Calculated properties

Formula	System	Functional	Remark	Result
regular Si-Si bond with added NH near the interface of SiO2 on Si(001) (model 3)	1.6 Å into the Si from interface 1	r²SCAN	one site in one model; a lower structure may be missing; not checked against measurements	passivation reaction energy (negative if exothermic) exchanging atoms with N2 molecules and H2 molecules (Fermi level at mid-gap of Si) -1.38 eV; passivation reaction energy (negative if exothermic) from NH3, releasing H2 (Fermi level at mid-gap of Si) -0.39 eV
a Si dangling bond (backed by one Ge, one O and one Si) with added NH2 near the interface of HfO2/SiO2 on Si0.75Ge0.25(001) strained to Si	0.6 Å into the Si0.75Ge0.25 from interface 1, the upper (001) face of Si0.75Ge0.25 against SiO2	HSE06	one site in one model; the site was built around H, so may be tight; a lower structure may be missing; not checked against measurements	passivation reaction energy (negative if exothermic) exchanging atoms with N2 molecules and H2 molecules (Fermi level at mid-gap of Si0.75Ge0.25) -2.38 eV; passivation reaction energy (negative if exothermic) from NH3, releasing 1/2 H2 (Fermi level at mid-gap of Si0.75Ge0.25) -1.27 eV
an O vacancy with added NH near the interface of amorphous Al2O3 on amorphous InGaZnO4	0.6 Å into the amorphous Al2O3 from interface 1	HSE06	one site in one model; a lower structure may be missing; the passivant doesn't stay bonded at the defect; not checked against measurements	passivation reaction energy (negative if exothermic) exchanging atoms with N2 molecules and H2 molecules (Fermi level at mid-gap of amorphous InGaZnO4) 2.49 eV; passivation reaction energy (negative if exothermic) from NH3, releasing H2 (Fermi level at mid-gap of amorphous InGaZnO4) 3.60 eV
Si(001) surface covered with Si4O5N2	Si dangling bond (backed by three Si, a model of the Pb1 centre) with added NH2 near the interface, 1.1 Å into the Si from interface 2	HSE06	one site in one model; the site was built around H, so may be tight; a lower structure may be missing; not checked against measurements	passivation reaction energy (negative if exothermic) exchanging atoms with N2 molecules and H2 molecules (Fermi level at mid-gap of Si) -1.42 eV; passivation reaction energy (negative if exothermic) from NH3, releasing 1/2 H2 (Fermi level at mid-gap of Si) -0.31 eV
single oxygen vacancy with an added NH unit near the amorphous HfO2/amorphous In3GaZn2O8 heterointerface	0.5 Å into the amorphous In3GaZn2O8 from interface 1	HSE06	one site in one model; a lower structure may be missing; not checked against measurements	passivation reaction energy (negative if exothermic) exchanging atoms with N2 molecules and H2 molecules (Fermi level at mid-gap of amorphous In3GaZn2O8) 0.20 eV; passivation reaction energy (negative if exothermic) from NH3, releasing H2 (Fermi level at mid-gap of amorphous In3GaZn2O8) 1.31 eV
V_O–NH complex near the a-SiO2/a-InGaZnO4 interface (model 2)	1.3 Å into the amorphous InGaZnO4 from interface 2	HSE06	one site in one model; a lower structure may be missing; the passivant doesn't stay bonded at the defect; includes a wider rearrangement of the stack; an unsure charge correction; not checked against measurements	passivation reaction energy (negative if exothermic) exchanging atoms with N2 molecules and H2 molecules (Fermi level at mid-gap of amorphous InGaZnO4) 1.70 eV; passivation reaction energy (negative if exothermic) from NH3, releasing H2 (Fermi level at mid-gap of amorphous InGaZnO4) 2.82 eV
an O vacancy with added NH near the interface of amorphous HfO2 on amorphous In2O3	0.0 Å into the amorphous HfO2 from interface 1	r²SCAN	one site in one model; a lower structure may be missing; the passivant doesn't stay bonded at the defect; includes a wider rearrangement of the stack; its depth differs with its charge; not checked against measurements	passivation reaction energy (negative if exothermic) exchanging atoms with N2 molecules and H2 molecules (Fermi level at mid-gap of amorphous In2O3) 0.74 eV; passivation reaction energy (negative if exothermic) from NH3, releasing H2 (Fermi level at mid-gap of amorphous In2O3) 1.73 eV